Calculated properties

Within linear response in r²SCAN, TlCu4Se3 (P4/mmm) is found to have an electron-phonon coupling λ of 0.27.
Hf2BBi (P63/mmc) was studied in linear response in PBEsol, where its electron-phonon coupling λ equals 0.41.
Th2CP (R-3m) was studied in linear response in PBEsol, where its electron-phonon coupling λ equals 0.49.
NaCaAu4 (F-43m) was studied in linear response in PBEsol, where its electron-phonon coupling λ equals 0.25.
AuSb (Fm-3m) was studied in linear response in PBEsol, where its electron-phonon coupling λ equals 0.79.
Li2BC (R3m) was studied in linear response in PBEsol, where its electron-phonon coupling λ equals 0.28.
Within linear response in PBEsol, ScAu2In (Fm-3m) is found to have an electron-phonon coupling λ of 0.65.
CaLaSi4 (P6/mmm) was studied in linear response in PBEsol, where its electron-phonon coupling λ equals 0.71.